First-principles data

| crystal | symmetry | case | functional | result |
|---|---|---|---|---|
| ZnCd2C3N6 | C2/m | +2% biaxial strain in the (010) plane, other dimensions held | HSE06+BSE | refractive index at 589 nm including excitonic effects 2.191 |
| cubic perovskite strontium ferrate(IV) | - | - | r2SCAN | average volume per atom 11.2 Å^3/atom |
| MgTl2Cl4 | C2/m | - | r2SCAN | hole eff. mass (directional harmonic avg.) 1.022 m₀ |
| RbNaPH | P3m1 | cell parameters taken from KNaPH | r2SCAN | average nearest-neighbor distance 2.172 angstrom; mean Rb-site bond distance (CN = 3) 2.954 angstrom |